DFT results

Ti3Co3Ge2Si [P-6], +1% biaxial strain in the (0001) plane / DFT (PBEsol) / ε⊥ (normal to the (0001) plane): -1.013 %
In2Ga5AlN8 [P3m1], +1.6% biaxial strain in the (0001) plane / DFT (PBE) / ε⊥ (normal to the (0001) plane): -0.819 %
TiAl3O6 [R3], +2.25% biaxial strain in the (0001) plane / DFT (PBEsol) / ε⊥ (normal to the (0001) plane): -1.542 %
ordered W0.5Mo0.5O2 [P-6m2], +2% biaxial strain in the (0001) plane / PBE+D3(BJ) / ε⊥ (normal to the (0001) plane): -0.657 %
lanthanum yttrium oxide [P3m1], -1.2% biaxial strain in the (0001) plane / DFT (PBE) / ε⊥ (normal to the (0001) plane): 1.340 %
ordered W0.5Mo0.5Se2 [P-6m2], +2% biaxial strain in the (0001) plane / rev-vdW-DF2 / ε⊥ (normal to the (0001) plane): -0.929 %
hexagonal-diamond germanium [P6_3/mmc], +0.75% biaxial strain in the (0001) plane / DFT (PBEsol) / ε⊥ (normal to the (0001) plane): -0.321 %
Hf2Ta3V2C7 [R3m], -1.2% biaxial strain in the (0001) plane / DFT (PBEsol) / ε⊥ (normal to the (0001) plane): 0.892 %